Computed values

Calculations on Al substituting for Si (next to 6 Co, 1 Mo and 6 Si) in MoCo3Si4 in R3 (1 in 16) with DFT-r2SCAN yield a unit-cell parameter a of 6.364 Å, a unit-cell edge length c of 8.077 Å, an average bond length at the dopant site (13 nearest neighbors) of 2.655 Å and a ΔV_atom/V_atom of 0.372 %.